DFT results

Cu₂InGaO₄ (#51), uniaxial [001] strain of +1.5% by SevenNet-0+D3(BJ) (machine-learned potential) -> strain energy per atom 1.240 meV/atom, σ (uniaxial, tension positive) 2.120 GPa
2H-WSe2 (P63/mmc), +1.6% biaxial strain in the (0001) plane by PET-OMAD-S+D3(BJ) (machine-learned potential) -> strain energy per atom 7.594 meV/atom, average in-plane stress (σxx + σyy)/2 (tensile > 0) 3.926 GPa
β-SiC, uniaxial [001] strain of -1.2% by EDIP (force field) -> strain energy per atom 1.525 meV/atom, σ (uniaxial, tension positive) -3.916 GPa
In3GaAlSb5 (Cm), -3% biaxial strain in the (100) plane by PET-OMat-S+D3(BJ) (machine-learned potential) -> strain energy per atom 15.01 meV/atom, average in-plane stress (σxx + σyy)/2 (tensile > 0) -2.548 GPa
LiNa₂CuSe₂ (#187), biaxial ε∥ = -1%, (0001) plane by SevenNet-l3i5 (machine-learned potential) -> strain energy per atom 1.547 meV/atom, average in-plane stress (σxx + σyy)/2 (tensile > 0) -1.253 GPa
Ta3NbN4O4 (Cm), -3% biaxial strain in the (100) plane, other dimensions held by SevenNet-l3i5 (machine-learned potential) -> strain energy per atom 37.96 meV/atom, average in-plane stress (σxx + σyy)/2 (tensile > 0) -15.33 GPa
InGa2ScN4 (P-42m), +2% uniaxial strain along [100], other dimensions held by DFT-PBEsol -> strain energy per atom 3.069 meV/atom, σ (uniaxial, tension positive) 3.972 GPa
GeHf₅N₈ (#82), biaxial ε∥ = +2%, (001) plane by DFT-PBE -> strain energy per atom 7.875 meV/atom, average in-plane stress (σxx + σyy)/2 (tensile > 0) 5.008 GPa
Li₂O (#225), biaxial ε∥ = +3.6%, (110) plane by DFT-PBE (remark: doubtful: it includes the strain energy of another functional's geometry) -> strain energy per atom 6.139 meV/atom
NiPtF6 (R-3), -0.75% biaxial strain in the (0001) plane by PET-OMat-S (machine-learned potential) -> strain energy per atom 0.193 meV/atom, average in-plane stress (σxx + σyy)/2 (tensile > 0) -0.335 GPa
LaYTe6, sheet, +0.75% biaxial strain in its plane by PET-OMat-S (machine-learned potential) -> strain energy per atom 1.442 meV/atom, mean normal membrane stress (tension positive) 1.243 N/m
Zn₅S₃SeTe (#160), biaxial ε∥ = -3.6%, (0001) plane by DFT (LDA) -> strain energy per atom 26.64 meV/atom, average in-plane stress (σxx + σyy)/2 (tensile > 0) -5.886 GPa
ordered W₀.₂₅Mo₀.₇₅Te₂ (#25), +2% biaxial (010) strain at constant perpendicular cell length by rev-vdW-DF2 -> strain energy per atom 9.626 meV/atom, average in-plane stress (σxx + σyy)/2 (tensile > 0) 2.899 GPa
GeSc₂Se₂Te₂ (#119), -3.6% biaxial (001) strain at constant perpendicular cell length by PET-OMat-S (machine-learned potential) -> strain energy per atom 35.23 meV/atom, average in-plane stress (σxx + σyy)/2 (tensile > 0) -6.535 GPa
H₄MgCdO₄, freestanding sheet, ε_biax = +1% in plane by DFT-r2SCAN -> strain energy per atom 0.671 meV/atom, mean normal membrane stress (tension positive) 0.817 N/m
HfTi₅N₆ (#10), biaxial ε∥ = -1.2%, (001) plane by PET-OMat-S (machine-learned potential) -> strain energy per atom 4.264 meV/atom, average in-plane stress (σxx + σyy)/2 (tensile > 0) -5.762 GPa
TaNb₅N₆ (#25), uniaxial [100] strain of -2% by MACE-MPA-0 (machine-learned potential) -> strain energy per atom 7.192 meV/atom, σ (uniaxial, tension positive) -10.63 GPa
InGa₄AlSb₆ (#8), biaxial ε∥ = +1.5%, (001) plane by DFT-PBE -> strain energy per atom 3.294 meV/atom, average in-plane stress (σxx + σyy)/2 (tensile > 0) 1.177 GPa
Ta₂W₂C₃N (#42), biaxial ε∥ = -4.5%, (001) plane by PET-MAD-S 1.6 (machine-learned potential) -> strain energy per atom 95.09 meV/atom, average in-plane stress (σxx + σyy)/2 (tensile > 0) -34.76 GPa
La2YLuO6 (P3m1), -0.5% uniaxial strain along [0001] by MACE-MPA-0 (machine-learned potential) -> strain energy per atom 0.122 meV/atom, σ (uniaxial, tension positive) -0.520 GPa
Ti₃SiO₈ (#65), strained +3.6% in shear between [010] and [100] by rigid-ion Morse (force field) -> strain energy per atom 4.402 meV/atom, shear stress τ 3.946 GPa
ordered Cd₀.₅Hg₀.₅Te (#156), +1% strain along the [112̄0] axis, no transverse cell relaxation by DFT-PBEsol -> strain energy per atom 0.619 meV/atom, σ (uniaxial, tension positive) 0.582 GPa
ordered Ge₀.₅Si₂.₅N₄ (#82), uniaxial [110] strain of -1.5% by GFN1-xTB (tight binding) -> strain energy per atom 2.070 meV/atom, σ (uniaxial, tension positive) -4.113 GPa
Al₃As₂Sb (#156), biaxial ε∥ = -3%, (112̄0) plane by PET-OMat-S+D3(BJ) (machine-learned potential) -> strain energy per atom 18.67 meV/atom, average in-plane stress (σxx + σyy)/2 (tensile > 0) -4.011 GPa